Relaxed structures from a DFT study of the Si vacancy at the C core of the 90° Shockley partial in SiC (F-43m)

They can include metastable forms and reference structures, such as a clean host or a free molecule. Learned potentials proposed many of the starting structures, and made any amorphous part.

The defect in the dipole's cell (C288Si287, charge -1, net moment 1 μB), relaxed in r2SCAN:
575
Lattice="15.0888 -15.1411 0.0158 16.9147 15.1411 -0.0209 0 0 12.3218" pbc="T T T"
Si 17.451 -12.286 0.011
C 8.44 -7.884 0.012
Si 15.606 -7.258 0.005
C 15.648 -5.366 0.005
C 20.939 -5.372 0.007
Si 22.717 -4.769 0.024
Si 6.6 -4.693 0.009
Si 17.439 -4.734 0.003
C 27.86 -2.951 0.02
C 22.786 -2.878 0.03
C 6.525 -2.802 0.005
C 17.548 -2.844 0.001
Si 2.872 -2.193 0.011
Si 14.037 -2.2 0.002
C 2.613 -0.307 0.033
C 14.295 -0.316 0.003
Si 0.802 0.318 0.005
Si 6.048 0.362 0.016
C 27.228 2.125 -0.005
C 16.275 2.209 -0.004
Si 12.822 2.896 -0.001
C 18.15 4.734 -0.002
C 23.534 4.698 0.025
C 12.866 4.76 0.005
Si 25.345 5.319 -0.005
Si 14.628 5.374 0.002
Si 19.946 5.358 0
C 9.34 7.24 -0.002
C 14.637 7.248 0.007
C 19.964 7.257 -0.001
Si 11.106 7.848 0.019
Si 16.399 7.887 -0.001
Si 21.753 7.894 0.003
C 11.086 9.704 0.049
C 16.365 9.772 -0.003
C 21.73 9.795 -0.006
Si 12.835 10.341 0.011
Si 18.126 10.41 -0.007
C 18.031 12.298 -0.014
Si 14.466 12.909 -0.012
Si 10.913 0.499 0.138
Si 23.505 2.755 0.05
Si 24.576 -2.28 0.166
C 25.171 -0.62 0.934
Si 8.812 0.505 1.166
C 9.411 -2.732 1.448
C 26.638 -0.533 1.408
C 13.04 -12.942 1.544
Si 14.802 -12.302 1.548
C 14.733 -10.41 1.547
C 20.029 -10.366 1.53
Si 11.124 -9.814 1.547
Si 16.501 -9.774 1.546
C 11.128 -7.891 1.544
C 16.491 -7.886 1.545
C 21.776 -7.881 1.538
Si 12.928 -7.259 1.546
Si 18.263 -7.25 1.544
C 12.968 -5.355 1.546
C 18.298 -5.368 1.544
C 7.55 -5.296 1.544
Si 9.368 -4.662 1.506
Si 14.775 -4.732 1.545
Si 20.076 -4.748 1.546
C 20.163 -2.865 1.54
C 14.883 -2.839 1.547
Si 11.34 -2.153 1.526
Si 16.703 -2.205 1.538
C 22.192 -0.377 1.491
C 16.94 -0.319 1.524
Si 18.768 0.311 1.494
Si 30.161 0.302 1.51
C 3.257 2.23 1.533
C 13.645 2.216 1.54
C 18.953 2.201 1.526
C 8.446 2.318 1.466
Si 26.26 2.709 1.538
Si 15.423 2.847 1.539
Si 20.785 2.806 1.53
Si 4.979 2.905 1.516
Si 10.198 2.946 1.524
C 15.493 4.733 1.541
C 20.84 4.713 1.538
C 26.237 4.659 1.534
C 10.218 4.793 1.539
Si 6.695 5.404 1.507
Si 11.988 5.378 1.545
Si 17.272 5.368 1.538
C 17.29 7.258 1.54
C 22.663 7.26 1.546
Si 13.75 7.865 1.55
Si 19.069 7.894 1.538
C 19.041 9.789 1.535
Si 15.463 10.393 1.539
Si 20.819 10.435 1.533
C 15.376 12.275 1.53
Si 17.108 12.93 1.525
C 16.887 14.82 1.522
Si 23.547 -7.291 1.551
Si 7.544 -7.232 1.554
C 23.546 -5.446 1.562
Si 25.3 -4.848 1.628
C 3.825 -2.81 1.554
Si 27.004 -2.372 1.576
Si 21.945 -2.265 1.554
Si 5.609 -2.142 1.567
C 5.336 -0.255 1.613
C 11.756 -0.301 1.589
Si 3.477 0.344 1.563
Si 13.501 0.326 1.558
C 24.371 2.106 1.632
Si 22.647 5.336 1.562
C 11.99 7.237 1.558
C 13.72 9.734 1.556
C 25.286 -3.017 1.726
Si 23.926 0.237 1.93
C 9.091 -0.277 2.893
Si 8.601 -2.104 3.02
C 29.297 -0.343 3.031
Si 27.433 0.248 2.989
Si 21.343 0.269 3.018
Si 7.575 2.949 3.014
C 7.578 4.802 3.042
C 15.71 -12.927 3.088
Si 17.459 -12.287 3.092
C 12.047 -10.425 3.086
C 17.393 -10.402 3.086
Si 13.83 -9.786 3.086
Si 19.147 -9.759 3.081
C 8.44 -7.883 3.092
C 13.823 -7.889 3.085
C 19.133 -7.887 3.083
Si 15.608 -7.258 3.084
Si 20.898 -7.27 3.081
Si 10.236 -7.234 3.081
C 15.649 -5.367 3.084
C 20.909 -5.413 3.086
C 10.258 -5.303 3.069
Si 22.678 -4.839 3.094
Si 12.083 -4.706 3.085
Si 17.437 -4.735 3.083
Si 6.652 -4.635 3.091
C 22.685 -3.012 3.094
C 27.87 -2.927 3.126
C 12.167 -2.807 3.095
C 17.541 -2.848 3.079
C 6.647 -2.667 3.09
Si 2.867 -2.195 3.088
Si 14.028 -2.193 3.09
Si 19.335 -2.222 3.076
C 2.624 -0.305 3.087
C 14.297 -0.31 3.11
C 19.548 -0.334 3.053
Si 0.82 0.321 3.071
Si 10.864 0.345 3.091
Si 16.106 0.321 3.083
C 11.012 2.235 3.06
C 16.281 2.209 3.076
C 21.653 2.16 3.09
C 27.24 2.155 3.062
C 5.82 2.353 3.068
Si 18.081 2.841 3.07
Si 29.026 2.813 3.058
Si 12.787 2.852 3.075
C 12.845 4.731 3.084
C 18.154 4.735 3.075
C 23.541 4.686 3.119
Si 25.35 5.325 3.079
Si 9.341 5.4 3.074
Si 14.617 5.358 3.082
Si 19.951 5.362 3.077
C 14.631 7.236 3.087
C 9.339 7.252 3.084
C 19.974 7.268 3.076
Si 11.11 7.843 3.106
Si 16.396 7.881 3.08
Si 21.768 7.912 3.08
C 11.097 9.691 3.137
C 16.363 9.767 3.079
C 21.761 9.835 3.073
Si 12.837 10.344 3.105
Si 18.124 10.408 3.073
C 18.029 12.296 3.066
Si 14.477 12.91 3.067
Si 6.013 0.503 3.214
Si 23.53 2.76 3.171
Si 24.37 -2.339 3.268
C 23.82 -0.504 3.78
Si 8.105 0.511 4.25
C 22.291 -0.495 4.419
C 8.436 2.321 4.549
C 13.036 -12.941 4.623
Si 14.804 -12.303 4.628
C 14.732 -10.41 4.628
C 20.028 -10.362 4.63
Si 11.147 -9.784 4.627
Si 16.501 -9.775 4.627
C 11.14 -7.873 4.621
C 16.489 -7.888 4.626
C 21.779 -7.878 4.622
Si 12.935 -7.251 4.624
Si 18.26 -7.254 4.623
Si 23.549 -7.279 4.639
Si 7.542 -7.23 4.632
C 12.974 -5.353 4.621
C 18.291 -5.375 4.624
C 23.548 -5.426 4.648
C 7.55 -5.298 4.63
Si 20.066 -4.764 4.624
Si 9.366 -4.664 4.621
Si 14.779 -4.732 4.624
C 20.14 -2.891 4.622
C 3.809 -2.827 4.622
C 14.889 -2.843 4.623
C 9.404 -2.734 4.618
Si 21.913 -2.325 4.617
Si 26.969 -2.278 4.643
Si 16.704 -2.205 4.62
Si 5.576 -2.142 4.627
C 26.739 -0.385 4.565
C 16.939 -0.32 4.618
Si 3.418 0.336 4.646
Si 13.437 0.337 4.647
Si 18.741 0.316 4.6
Si 30.16 0.305 4.579
C 3.252 2.23 4.622
C 13.633 2.218 4.62
C 18.943 2.207 4.612
Si 15.42 2.843 4.615
Si 20.77 2.825 4.613
Si 26.34 2.804 4.631
Si 4.975 2.911 4.62
Si 10.192 2.901 4.598
C 15.491 4.729 4.62
C 20.833 4.726 4.619
C 26.277 4.713 4.616
C 10.214 4.766 4.61
Si 22.642 5.348 4.637
Si 6.698 5.403 4.594
Si 11.983 5.368 4.627
Si 17.271 5.364 4.616
C 11.989 7.23 4.642
C 17.289 7.254 4.618
C 22.66 7.267 4.622
Si 13.751 7.86 4.631
Si 19.067 7.89 4.616
C 13.725 9.729 4.636
C 19.038 9.782 4.612
Si 15.467 10.392 4.62
Si 20.814 10.428 4.611
C 15.381 12.28 4.611
Si 17.115 12.931 4.606
C 16.897 14.823 4.589
Si 25.307 -4.822 4.688
C 25.283 -2.971 4.748
Si 11.297 -2.156 4.65
C 5.164 -0.28 4.681
C 11.575 -0.271 4.694
C 24.555 2.15 4.729
Si 24.994 0.261 4.974
C 7.825 -0.283 5.96
Si 21.503 0.267 6.046
C 10.273 -5.327 6.149
Si 8.32 -2.136 6.092
C 19.626 -0.334 6.101
C 29.367 -0.344 6.13
Si 27.569 0.257 6.1
C 21.679 2.168 6.127
C 5.872 2.258 6.145
Si 18.073 2.843 6.15
Si 7.585 2.936 6.102
C 7.577 4.791 6.128
Si 9.343 5.389 6.149
C 18.037 12.298 6.148
Si 14.476 12.904 6.149
C 15.707 -12.927 6.171
Si 17.454 -12.285 6.173
C 12.051 -10.416 6.169
C 17.393 -10.397 6.168
Si 13.833 -9.782 6.17
Si 19.146 -9.741 6.163
C 8.441 -7.877 6.173
C 13.823 -7.884 6.167
C 19.138 -7.868 6.164
Si 15.608 -7.256 6.167
Si 20.909 -7.25 6.163
Si 10.241 -7.241 6.162
C 15.648 -5.364 6.166
C 20.932 -5.378 6.168
Si 22.707 -4.779 6.187
Si 6.601 -4.691 6.169
Si 12.093 -4.717 6.162
Si 17.437 -4.734 6.165
C 22.76 -2.895 6.19
C 27.855 -2.924 6.174
C 6.526 -2.8 6.166
C 12.198 -2.825 6.161
C 17.543 -2.845 6.162
Si 2.876 -2.193 6.172
Si 14.038 -2.2 6.163
Si 19.344 -2.218 6.155
C 2.62 -0.306 6.193
C 14.295 -0.317 6.164
Si 0.814 0.321 6.167
Si 16.095 0.32 6.151
Si 6.049 0.363 6.178
C 16.274 2.208 6.156
C 27.263 2.157 6.165
C 11.069 2.344 6.153
Si 23.537 2.772 6.204
Si 29.039 2.824 6.156
Si 12.822 2.895 6.16
C 18.148 4.734 6.157
C 23.54 4.698 6.173
C 12.866 4.76 6.167
Si 25.348 5.332 6.159
Si 14.629 5.372 6.163
Si 19.943 5.361 6.156
C 9.341 7.243 6.16
C 14.64 7.245 6.167
C 19.963 7.26 6.157
Si 11.106 7.854 6.183
Si 16.401 7.885 6.16
Si 21.751 7.9 6.158
C 11.085 9.715 6.214
C 16.368 9.77 6.159
C 21.729 9.799 6.152
Si 12.834 10.351 6.172
Si 18.129 10.41 6.154
Si 24.531 -2.313 6.344
Si 10.914 0.499 6.299
C 25.063 -0.488 6.784
Si 8.813 0.505 7.327
C 26.594 -0.5 7.486
C 9.412 -2.731 7.609
C 22.167 -0.365 7.639
C 8.446 2.319 7.627
C 13.047 -12.939 7.708
Si 14.806 -12.3 7.712
C 14.735 -10.408 7.709
C 20.03 -10.365 7.692
Si 11.125 -9.81 7.711
Si 16.502 -9.773 7.709
C 11.129 -7.888 7.706
C 16.492 -7.885 7.706
C 21.778 -7.878 7.7
Si 12.929 -7.257 7.708
Si 23.549 -7.286 7.714
Si 7.543 -7.226 7.715
Si 18.263 -7.249 7.705
C 12.969 -5.354 7.708
C 18.298 -5.367 7.705
C 23.547 -5.439 7.724
C 7.551 -5.292 7.705
Si 9.369 -4.66 7.668
Si 14.775 -4.732 7.707
Si 20.075 -4.747 7.708
C 20.16 -2.863 7.703
C 3.826 -2.809 7.717
C 14.883 -2.838 7.709
Si 21.94 -2.257 7.721
Si 26.976 -2.335 7.725
Si 11.341 -2.153 7.687
Si 16.703 -2.205 7.702
Si 5.61 -2.142 7.729
C 16.938 -0.319 7.688
Si 3.478 0.345 7.726
Si 13.501 0.325 7.72
Si 18.764 0.313 7.66
Si 30.174 0.305 7.678
C 3.258 2.23 7.695
C 13.646 2.216 7.701
C 18.95 2.203 7.682
Si 26.259 2.721 7.712
Si 15.423 2.846 7.7
Si 20.779 2.815 7.679
Si 4.979 2.906 7.678
Si 10.198 2.947 7.685
C 15.494 4.732 7.702
C 20.836 4.722 7.691
C 26.238 4.667 7.695
C 10.218 4.794 7.7
Si 6.696 5.406 7.669
Si 11.988 5.379 7.706
Si 17.273 5.368 7.699
Si 22.641 5.358 7.704
C 11.99 7.24 7.719
C 17.291 7.258 7.701
C 22.66 7.274 7.697
Si 13.751 7.866 7.707
Si 19.07 7.894 7.698
C 13.722 9.734 7.709
C 19.042 9.789 7.696
Si 15.465 10.392 7.699
Si 20.82 10.436 7.694
C 15.378 12.274 7.687
Si 17.111 12.93 7.686
C 16.895 14.82 7.678
Si 25.298 -4.827 7.795
C 5.337 -0.255 7.775
C 11.757 -0.301 7.75
C 24.364 2.142 7.788
C 25.271 -2.986 7.886
Si 23.924 0.275 8.03
C 9.091 -0.276 9.054
C 12.04 -10.435 9.247
C 17.393 -10.402 9.248
Si 13.824 -9.792 9.248
Si 19.148 -9.758 9.242
C 13.821 -7.892 9.246
C 19.135 -7.884 9.244
Si 15.607 -7.259 9.246
Si 20.9 -7.265 9.242
Si 10.235 -7.234 9.243
C 15.65 -5.368 9.246
C 20.915 -5.406 9.247
C 10.258 -5.302 9.23
Si 12.083 -4.707 9.247
Si 17.438 -4.734 9.245
C 17.544 -2.846 9.242
Si 19.34 -2.218 9.24
Si 8.602 -2.103 9.182
C 2.622 -0.306 9.25
C 19.557 -0.329 9.218
C 29.289 -0.344 9.162
Si 27.359 0.219 9.175
Si 0.814 0.32 9.236
Si 16.107 0.322 9.247
Si 21.356 0.285 9.176
C 27.222 2.134 9.223
C 11.013 2.235 9.22
C 16.282 2.209 9.238
C 21.636 2.179 9.237
C 5.82 2.353 9.23
Si 18.082 2.841 9.231
Si 29.011 2.796 9.223
Si 7.576 2.949 9.176
Si 12.788 2.852 9.236
C 12.845 4.731 9.244
C 18.156 4.736 9.236
C 7.578 4.803 9.204
Si 25.343 5.328 9.241
Si 9.341 5.401 9.235
Si 14.618 5.359 9.242
Si 19.952 5.363 9.236
C 14.631 7.237 9.246
C 9.338 7.253 9.245
C 19.975 7.269 9.237
Si 16.396 7.881 9.241
Si 21.768 7.914 9.24
C 16.362 9.767 9.239
C 21.762 9.836 9.234
Si 18.123 10.408 9.235
C 18.027 12.295 9.227
Si 14.463 12.914 9.218
C 15.71 -12.928 9.251
Si 17.458 -12.287 9.254
C 8.44 -7.879 9.252
Si 22.685 -4.824 9.258
Si 6.652 -4.634 9.253
C 22.705 -2.994 9.258
C 27.863 -2.937 9.255
C 12.168 -2.807 9.257
C 6.647 -2.666 9.252
Si 2.865 -2.196 9.25
Si 14.028 -2.193 9.252
C 14.298 -0.31 9.273
Si 10.864 0.346 9.252
Si 23.482 2.82 9.287
C 23.521 4.733 9.253
Si 11.108 7.848 9.265
C 11.094 9.696 9.294
Si 12.834 10.347 9.253
Si 6.012 0.503 9.377
Si 24.397 -2.285 9.452
C 23.794 -0.463 9.807
Si 8.104 0.511 10.411
C 22.359 -0.468 10.561
C 26.803 -0.492 10.709
Si 30.123 0.291 10.74
C 8.436 2.321 10.71
C 16.881 14.822 10.749
C 13.024 -12.95 10.784
Si 14.793 -12.31 10.789
C 14.728 -10.416 10.789
C 20.028 -10.362 10.791
Si 11.132 -9.802 10.787
Si 16.497 -9.778 10.788
C 11.134 -7.883 10.781
C 16.489 -7.889 10.787
C 21.779 -7.877 10.783
Si 12.931 -7.257 10.785
Si 18.261 -7.252 10.784
Si 23.549 -7.278 10.8
Si 7.543 -7.231 10.794
C 12.973 -5.357 10.782
C 18.296 -5.372 10.785
C 23.549 -5.426 10.809
C 7.55 -5.298 10.792
Si 20.073 -4.756 10.785
Si 9.365 -4.664 10.782
Si 14.778 -4.733 10.785
C 20.156 -2.881 10.784
C 3.807 -2.829 10.784
C 14.89 -2.843 10.785
C 9.404 -2.734 10.779
Si 21.937 -2.306 10.778
Si 26.991 -2.278 10.793
Si 11.297 -2.156 10.812
Si 16.706 -2.205 10.782
Si 5.574 -2.143 10.789
C 5.162 -0.281 10.843
C 16.944 -0.319 10.782
Si 3.415 0.335 10.808
Si 13.437 0.337 10.808
Si 18.751 0.316 10.764
C 3.251 2.23 10.783
C 13.634 2.218 10.781
C 18.942 2.207 10.774
C 24.443 2.372 10.82
Si 26.291 2.732 10.78
Si 15.421 2.844 10.777
Si 20.766 2.826 10.773
Si 4.974 2.911 10.781
Si 10.192 2.901 10.759
C 15.492 4.73 10.781
C 20.833 4.727 10.782
C 26.26 4.688 10.775
C 10.214 4.765 10.77
Si 6.697 5.403 10.755
Si 11.983 5.368 10.787
Si 17.272 5.365 10.778
Si 22.64 5.353 10.799
C 11.988 7.23 10.799
C 17.289 7.254 10.78
C 22.659 7.27 10.786
Si 13.749 7.861 10.788
Si 19.068 7.889 10.778
C 13.721 9.728 10.79
C 19.037 9.781 10.774
Si 15.461 10.395 10.779
Si 20.813 10.426 10.773
C 15.371 12.28 10.767
Si 17.105 12.931 10.765
Si 25.305 -4.819 10.85
C 25.295 -2.972 10.91
C 11.575 -0.271 10.855
C 7.824 -0.283 12.121
Si 27.468 0.212 12.212
Si 21.544 0.267 12.203
C 15.703 -12.929 12.331
C 12.04 -10.431 12.329
C 17.392 -10.397 12.329
Si 13.824 -9.79 12.329
Si 19.145 -9.741 12.323
C 13.82 -7.89 12.327
C 19.139 -7.866 12.325
Si 10.238 -7.246 12.322
Si 20.911 -7.247 12.323
C 10.272 -5.33 12.31
Si 12.091 -4.719 12.322
C 12.197 -2.826 12.321
Si 19.351 -2.216 12.314
Si 8.32 -2.137 12.253
C 19.649 -0.335 12.262
C 29.338 -0.345 12.305
Si 16.096 0.321 12.312
C 21.668 2.162 12.295
C 5.871 2.257 12.305
C 11.069 2.344 12.314
Si 18.076 2.843 12.313
Si 29.011 2.8 12.31
Si 7.585 2.935 12.263
C 7.577 4.79 12.289
Si 9.343 5.387 12.309
